Compound, Symmetry, Case, Functional, Remark, Result
copper, Fm-3m, "cleavage along a (111) plane doped with Sc at Cu sites, Γ_Sc = 4.52 nm⁻² (1 per 4 primitive 2D cells), cell charge q = 0, cleaved between atomic planes spaced by 2.06 Å", r2SCAN, not checked against measurements, change in rigid work of separation per Sc atom relative to the pure crystal -0.36 eV; ideal cleavage strength (rigid separation) 19.9 GPa; relative change in maximum cleavage stress compared with the pristine crystal -10.5 %
Al, Fm-3m, "cleavage through a sheet of Sc on Al sites in the (111) plane, 3.63 Sc per nm² or 1 per 4 primitive cells of the plane, neutral cell, cut between atomic planes 2.30 Å apart", r²SCAN+rVV10 on r²SCAN geometries, not checked against measurements, "change in rigid work of separation per Sc atom relative to the pure crystal 0.08 eV; rigid-block cohesive strength estimated at the separation of maximum traction in r2SCAN 14.0 GPa; relative change in peak traction compared with the pure crystal, estimated at the r2SCAN peak opening 0.0 %"
cobalt, P63/mmc, "cleavage along a (0001) plane doped with Sc at Co sites, Γ_Sc = 4.78 nm⁻² (1 per 4 primitive 2D cells), cell charge q = 0, cleaved between atomic planes spaced by 1.98 Å", r²SCAN on rescaled PBEsol geometries, not checked against measurements, "change in rigid work of separation per Sc atom relative to the pure crystal -0.32 eV; critical cleavage stress σc for rigid separation, estimated at the PBEsol peak-stress opening 31.0 GPa; relative change in cohesive strength vs. the pure crystal (estimated at the separation where the PBEsol traction peaks) -10.7 %"
Ru, P63/mmc, "cleavage through a sheet of Sc on Ru sites in the (0001) plane, 3.95 Sc per nm² or 1 per 4 primitive cells of the plane, neutral cell, cut between atomic planes 2.13 Å apart", r²SCAN+rVV10 on r²SCAN geometries, not checked against measurements, "change in rigid work of separation per Sc atom relative to the pure crystal -0.90 eV; rigid-block cohesive strength estimated at the separation of maximum traction in r2SCAN 37.2 GPa; relative change in peak traction compared with the pure crystal, estimated at the r2SCAN peak opening -11.4 %"